Computed values

We ran r²SCAN on an O vacancy (charge +2) in amorphous ternary oxide containing indium and zinc in a mole ratio of 2 to 1 (remark: not checked against measurements; a learned potential made the glass; without the cell's charged background, about 0.2 eV higher per unit of positive charge; with the core hole its sign may differ; some sites include a lasting rearrangement of the glass) and found that its initial-state O 1s binding-energy shift (averaged over the O within 4 Å of the defect, relative to the same atoms without it, mean over 8 sites) is 0.20 eV, its initial-state O 1s binding-energy shift (averaged over the O within 4 Å of the defect, relative to the same atoms without it, lowest of 8 sites) is 0.14 eV and its initial-state O 1s binding-energy shift (averaged over the O within 4 Å of the defect, relative to the same atoms without it, highest of 8 sites) is 0.26 eV.